Within GGA-PBEsol, Zr3Ti2Zn(110) [P4/mmm] (4.3 Å thick) is found to have a DOS within ~0.2 eV of E_F of 1.050 states/eV per atom.

ZrPdIn2(001) [Cmcm] (13.9 Å thick) was studied in GGA-PBEsol, where its DOS within ~0.2 eV of E_F equals 0.617 states/eV per atom.

Within HSE, MnFe2Ni(100) [I4/mmm] (3.5 Å thick) is found to have a DOS within ~0.2 eV of E_F of 0.371 states/eV per atom, a spin polarization P close to the Fermi level of -33.22 % and a largest on-site spin moment of 4.179 μB.

ZrTi2Fe3(110) [P4/mmm] (6.3 Å thick) was studied in GGA-PBEsol, where its DOS within ~0.2 eV of E_F equals 1.080 states/eV per atom, its spin polarization P close to the Fermi level equals -46.74 % and its largest on-site spin moment equals 1.424 μB.

Within GGA-PBEsol, LaScIn [P4/nmm] is found to have a DOS within ~0.2 eV of E_F of 1.700 states/eV per atom.

Within LDA, Rh2MoO6(001) [P42/mnm] (13.5 Å thick) is found to have a DOS within ~0.2 eV of E_F of 0.606 states/eV per atom.

The (10-10) surface of V3W3Ge2 [R32] (9.8 Å film) was studied in vdW-DF3-opt2, where its DOS within ~0.2 eV of E_F equals 0.854 states/eV per atom.

Within GGA-PBEsol, MoPt8 [I4/mmm] is found to have a DOS within ~0.2 eV of E_F of 0.984 states/eV per atom.

Within r2SCAN+rVV10, CoAuCuSn3(10-10) [P-3m1] (3.5 Å thick) is found to have a DOS within ~0.2 eV of E_F of 0.614 states/eV per atom.

Within LDA, TaFeB4(11-20) [P6/mmm] (9.3 Å thick) is found to have a DOS within ~0.2 eV of E_F of 0.547 states/eV per atom.

Within r2SCAN+rVV10, Y5RhPd4(101) [P4/mmm] (10.1 Å thick) is found to have a DOS within ~0.2 eV of E_F of 0.530 states/eV per atom.

MgZrRh(100) [P4/nmm] (16.2 Å thick) was studied in GGA-PBEsol, where its DOS within ~0.2 eV of E_F equals 0.657 states/eV per atom.

A (11-20)-cut slab of TaMo2C (~8 Å thick, indexed on the ordered crystal's axes, outermost Mo replaced by W) was studied in r²SCAN, where its DOS within ~0.2 eV of E_F equals 0.717 states/eV per atom.

The (100) surface of B19 TiPd [Pmma] (11.3 Å film) was studied in HSE12s, where its DOS within ~0.2 eV of E_F equals 0.805 states/eV per atom.

Within GGA-PBEsol, Ni3GeSi(11-20) [P-6m2] (5.7 Å thick) is found to have a DOS within ~0.2 eV of E_F of 0.577 states/eV per atom.

Within rMS-RPBEl, HfTaSi2C4 [P3m1] is found to have a DOS within ~0.2 eV of E_F of 0.365 states/eV per atom.

The (11-20) surface of Ag3Cu [P-6m2] (5.6 Å film) was studied in GGA-PBEsol, where its DOS within ~0.2 eV of E_F equals 0.386 states/eV per atom.

Within HSE, Ti3CN2(001) [P4/nmm] (12.7 Å thick) is found to have a DOS within ~0.2 eV of E_F of 0.279 states/eV per atom.

Within r2SCAN+SOC, LaPdAg2In4(10-10) [R-3m] (4.0 Å thick) is found to have a DOS within ~0.2 eV of E_F of 0.789 states/eV per atom.

SmNi2B2C [I4/mmm] was studied in HSE, where its DOS within ~0.2 eV of E_F equals 0.232 states/eV per atom, its spin polarization P close to the Fermi level equals 1.75 % and its largest on-site spin moment equals 5.030 μB.

Within HSE, the (110) surface of Ti4AlSb [C2/m] (3.4 Å film) is found to have a DOS within ~0.2 eV of E_F of 0.757 states/eV per atom.

Within GGA-PBEsol, BaCo2Ge2(100) [I4/mmm] (5.9 Å thick) is found to have a DOS within ~0.2 eV of E_F of 0.814 states/eV per atom.

TaNbSi [Fmmm] was studied in vdW-DF2, where its DOS within ~0.2 eV of E_F equals 0.629 states/eV per atom.

Within GGA-PBEsol, CrMoAs2(110) [Pmc21] (8.7 Å thick) (remark: doubtful) is found to have a DOS within ~0.2 eV of E_F of 0.720 states/eV per atom, a spin polarization P close to the Fermi level of -1.98 % and a largest on-site spin moment of 1.752 μB.

Within r²SCAN, the (10-10) surface of TiPo [P63/mmc] (12.9 Å film) is found to have a DOS within ~0.2 eV of E_F of 0.881 states/eV per atom.

Within HSE03, SrAgZnSi2 [I-4m2] is found to have a DOS within ~0.2 eV of E_F of 0.202 states/eV per atom.

Within GGA-PBEsol, a (111) film of Ni6Zn2N (about 12 Å thick (on the ordered crystal's own axes), with Cu for the outermost Ni) is found to have a DOS within ~0.2 eV of E_F of 0.575 states/eV per atom.

Within GGA-PBEsol, CoPtNiAl(11-20) [R3m] (6.7 Å thick) is found to have a DOS within ~0.2 eV of E_F of 1.121 states/eV per atom, a spin polarization P close to the Fermi level of -45.80 % and a largest on-site spin moment of 1.575 μB.

The (11-20) surface of Hf2GeN [P63/mmc] (8.0 Å film) was studied in GGA-PBEsol, where its DOS within ~0.2 eV of E_F equals 0.431 states/eV per atom.

Sc3Ru2Au(110) [P4/mmm] (9.2 Å thick) was studied in HSE, where its DOS within ~0.2 eV of E_F equals 0.495 states/eV per atom.

ScAlGe(100) [P4/nmm] (7.7 Å thick) was studied in r²SCAN, where its DOS within ~0.2 eV of E_F equals 0.567 states/eV per atom.

Within GGA-PBEsol, AuGa(100) [Pnma] (9.1 Å thick) (remark: doubtful) is found to have a DOS within ~0.2 eV of E_F of 0.390 states/eV per atom.